Calculated properties

According to r2SCAN+rVV10, Rb₂TiCl₄F₂ in #12 has an electron effective mass along b of 2.7 mₑ, an electron m* at 2° relative to the a–b plane normal of 2.8 mₑ and a me* (2° from [100]) of 42 mₑ. According to r2SCAN+rVV10, BaSnAs₂ in #140 has a barium 5p occupation number per atom of 6.0, a centre of gravity of the occupied Ba 5p states with respect to the Fermi energy of -13.65 eV, a tin 5s occupation number per atom of 1.3, a centre of gravity of the occupied Sn 5s states with respect to the Fermi energy of -7.87 eV, a tin 5p occupation number per atom of 2.3 and an arsenic 4s occupation number per atom of 1.7.